| compound | system | functional | remark | 0 K bond dissociation energy [eV] |
|---|---|---|---|---|
| TaS + S channel of gas-phase TaS2 dissociation | - | CCSD(T)//ωB97X-D3(BJ) | not checked against measurements; a ground state's spin is unsure | 5.15 |
| gas-phase dissociation ZrCl3(acac) → ZrCl2(acac) + Cl | acac: acetylacetonato | PBE0-D3(BJ)//ωB97X-D3(BJ) | not checked against measurements | 4.10 |
| SnH2(CF3) + H channel of gas-phase SnH3(CF3) dissociation | - | B2GP-PLYP-D3(BJ)//ωB97X-D3(BJ) | not checked against measurements | 3.15 |
| the gas-phase dissociation AlH(OH2) → AlH + H2O | - | CCSD(T)//ωB97X-D3(BJ) | not checked against measurements; a structure keeps a stray imaginary mode | 0.37 |
| gas-phase dissociation SnCl4(SMe2) → SnCl3(SMe2) + Cl | - | B2GP-PLYP-D3(BJ)//ωB97X-D3(BJ) | not checked against measurements | 3.34 |
| the gas-phase dissociation Si(OH)(OEt)2 → Si(OH)(OEt) + OEt | - | ωB97M-V//ωB97X-D3(BJ) | not checked against measurements; a structure keeps a stray imaginary mode | 2.58 |
| gas-phase dissociation Mo(NtBu)F2 → MoF2 + NtBu | - | r2SCAN-D4//ωB97X-D3(BJ) | not checked against measurements | 4.84 |
| the gas-phase dissociation SiF(NMe2)3 → Si(NMe2)3 + F | - | PBE0-D3(BJ)//ωB97X-D3(BJ) | not checked against measurements | 6.74 |
| CoCl + H channel of gas-phase CoHCl dissociation | - | B2GP-PLYP-D3(BJ)//ωB97X-D3(BJ) | not checked against measurements; spin-contaminated; an electronic state is unsure | 3.06 |
| gas-phase dissociation Hacnac → CH3C(O)CHC(CH3)NH + CH3 | parent molecule: 4-methylamino-3-penten-2-one | ωB97M-V//ωB97X-D3(BJ) | not checked against measurements | 3.37 |
| gas-phase dissociation CoMe(CO)4 → CoMe(CO)3 + CO | - | ωB97M-V//ωB97X-D3(BJ) | not checked against measurements; a ground state's spin is unsure | 1.07 |
| gas-phase dissociation SiCl2(NCMe) → SiCl2 + MeCN | NCMe: acetonitrile | CCSD(T)//ωB97X-D3(BJ) | not checked against measurements | 0.39 |
| the gas-phase dissociation SnH2Et2 → SnHEt2 + H | - | ωB97M-V//ωB97X-D3(BJ) | not checked against measurements | 3.22 |
| gas-phase dissociation BMe2(OMe) → BMe2 + OCH3 | - | CCSD(T)//ωB97X-D3(BJ) | not checked against measurements | 5.90 |
| gas-phase dissociation Ti(NMe2)(OH)3 → Ti(NMe2)(OH)2 + OH | - | B2GP-PLYP-D3(BJ)//ωB97X-D3(BJ) | not checked against measurements | 4.66 |
| AgCl(NH3)(g) dissociating to AgCl(g) and NH3(g) | - | B2GP-PLYP-D3(BJ)//ωB97X-D3(BJ) | not checked against measurements | 1.30 |